DFT results

[rev-vdW-DF2] Al(CH3CH(CH2)CH3)2(Me-amd) adsorbed on Al/Co-terminated CoAl(110), Me-amd: N,N'-dimethylacetamidinate (remark: the program warned about an electronic state): d(Al_ads–Co_surf), shortest = 2.41 Å, minimum Al(ads)-Al(surf) bond distance = 3.04 Å, d(N_ads–Co_surf), shortest = 2.01 Å, d(N_ads–Al_surf), shortest = 2.04 Å, r(Al–C) within the adsorbate = 2.03 Å, r_max(C–C), adsorbate-internal bonds = 1.54 Å
[rev-vdW-DF2] Al(iPr-amd) adsorbed on Co(0001), iPr-amd: N,N'-diisopropylacetamidinate: d(Al_ads–Co_surf), shortest = 2.38 Å, r(Al–C) within the adsorbate = 2.35 Å, r_max(C–C), adsorbate-internal bonds = 1.53 Å, longest intra-adsorbate Al-N bond length = 1.93 Å, longest intra-adsorbate C-N bond length = 1.46 Å